{"formula": "hexagonal Co12Zr2P7", "sg": "#174", "xc": "r²SCAN", "a [angstrom]": 8.838, "lattice constant c [angstrom]": 3.545}
{"formula": "rock-salt MgSe", "sg": "Fm-3m", "case": "Ga substituting for Mg, 1 in 16", "xc": "r²SCAN", "a [angstrom]": 5.478, "⟨d⟩ from the doped site to its 6 NNs [angstrom]": 2.744, "relative change in volume per atom [%]": 0.314}
{"formula": "inverse Heusler CoMn2Ge", "case": "Ge-site Ni, 1 out of 8", "xc": "PBEsol", "remark": "doubtful", "a [angstrom]": 5.639, "⟨d⟩ from the doped site to its 8 NNs [angstrom]": 2.446, "relative change in volume per atom [%]": -0.431}
{"formula": "monoclinic NiFe5Hf6", "sg": "#12", "case": "Fe-site Zn (site 2 of 3), 1 out of 10", "xc": "r²SCAN", "remark": "doubtful: the cells may be in different spin or electronic states, so their differences needn't come from the stated change", "a [angstrom]": 7.750, "length of lattice vector b [angstrom]": 13.42, "lattice constant c [angstrom]": 4.475, "⟨d⟩ from the doped site to its 8 NNs [angstrom]": 2.778, "relative change in volume per atom [%]": 3.329}